We ran PBEsol on the (010) facet of sodium nickel dioxide (Pmmn, #59) (4.5 Å thin film) and found that its electron work function is 4.0 eV.
We ran r2SCAN on the (100) facet of Al3ZnPt4 (I4/mmm, #139) (8.0 Å thin film) and found that its electron work function is 4.7 eV.
When the (11-20) surface of CoNi2Cu (R-3m) (7.4 Å film) is calculated with BEEF-vdW, the electron work function is 4.5 eV.
When the (101) facet of Au3Hf2 (P4/nmm, #129) (10.2 Å thin film) is calculated with r2SCAN+D3(BJ), the electron work function is 3.9 eV.
We ran rSCAN on the (100) facet of PtNa2S2 (Immm, #71) (10.6 Å thin film) (remark: doubtful) and found that its electron work function is 4.4 eV.
We ran r2SCAN on a 2D sheet of Zr2HfSe3Te3 and found that its electron work function is 5.0 eV.
When the (010) facet of NiLa5Te2 (Pbam, #55) (12.5 Å thin film) is calculated with PBEsol, the electron work function is 2.8 eV.
We ran r2SCAN+SOC on the (10-10) facet of Al3AuY3Si2 (P-62m, #189) (6.0 Å thin film) (remark: doubtful) and found that its electron work function is 3.0 eV.
When a slab model of the (11-20) surface of Ga2Au2ScY (approx. thickness 9 Å, Cu instead of the outermost Au) is calculated with r2SCAN, the electron work function is 4.1 eV.
We ran LDA on a slab model of the (10-10) surface of iron diboride (with a thickness of about 10 Å) and found that its electron work function is 5.0 eV.
We ran HSE06 on the (110) surface of Mg3ZnIn (C2/m) (8.1 Å film) and found that its electron work function is 3.5 eV.
We ran PBEsol on the (11-20) surface of Ca2LaN2 (R-3m) (3.7 Å film) and found that its electron work function is 1.9 eV.
We ran v2-sregTM on the (11-20) facet of ordered ScTe0.5Se0.5 (P-6m2, #187) (5.8 Å thin film) and found that its electron work function is 3.4 eV.
When the (100) facet of Zn2Ag4Ca (I4/mmm, #139) (10.4 Å thin film) is calculated with HSE06, the electron work function is 3.9 eV.
When the (10-10) facet of GaCu4Pt (P-3m1, #164) (14.4 Å thin film) is calculated with r2SCAN, the electron work function is 4.8 eV.
We ran optB86b-vdW on a slab model of the (001) surface of Rh3Zr2Hf (slab thickness of about 15 Å, surface indexed in the ordered cell) and found that its electron work function is 4.0 eV.
When the (10-10) facet of Ir3ZrY2 (P63/mmc, #194) (9.8 Å thin film) is calculated with r2SCAN+SOC, the electron work function is 3.5 eV.
We ran r2SCAN on the (11-20) facet of GaHf2N (R-3m, #166) (7.9 Å thin film) and found that its electron work function is 3.5 eV.
We ran LDA on the (010) facet of AlGa2Mg3 (Ibam, #72) (14.2 Å thin film) (remark: doubtful) and found that its electron work function is 3.4 eV.
We ran r2SCAN+D3(BJ) on the (11-20) facet of Al2CuTi (R-3m, #166) (5.6 Å thin film) and found that its electron work function is 3.9 eV.
When the (110) facet of AgAuZr4 (P4/mmm, #123) (4.6 Å thin film) is calculated with r2SCAN, the electron work function is 4.0 eV.
We ran HSE06 on the (11-20) facet of Sn3TiSr (P63/mmc, #194) (10.4 Å thin film) and found that its electron work function is 4.1 eV.
We ran rev-vdW-DF2 on the (100) surface of Mg3La2Pd2 (C2/m) (4.8 Å film) and found that its electron work function is 2.7 eV.
We ran HSEsol on the (010) facet of RuHfSi (Pnma, #62) (6.1 Å thin film) and found that its electron work function is 4.5 eV.